[LDA] K2HF (space group R-3m, no. 166), (10-10) surface, t_film = 6.7 Å (remark: doubtful: it includes the strain energy of another functional's geometry): surface energy per unit area = 0.53 J/m²
[PBEsol] Nb5Te4 (space group I4/m, no. 87), (110) surface, t_film = 21.8 Å: surface energy per unit area = 0.52 J/m²